Simulation summary

Q: What does DFT-r2SCAN give for hcp Ru (213̄1) twin boundary, Ge segregant (substituting on the most open Ru site, one solute atom per 0.93 nm²) (remark: this method missed its lab check)?
A: The solute segregation energy, referenced to a substitutional site in bulk Ru (negative values favour segregation) is -0.84 eV.

Task: estimate the DFT-HSE06 result for Cl on O's site next to Ge on Al's site in alpha-Al2O3 (space group R-3c) (in its lowest form at each charge) (remark: not checked against measurements).
Answer: (2-/-) CTL above the VBM 7.54 eV, pressure coefficient of the (-1/-2) transition level relative to the valence band maximum 34 meV/GPa and pressure coefficient of EC − ε(-1/-2) 18 meV/GPa